DFT results

Na₂NiSi₁₁ (P4₂/mmc, tetragonal)
functional: DFT-HSE06
computed VBM–CBM gap: 0.0 eV

Ag₃SnGe₃SiP₆ (Cm, monoclinic)
functional: DFT-HSE06
computed VBM–CBM gap: 0.6 eV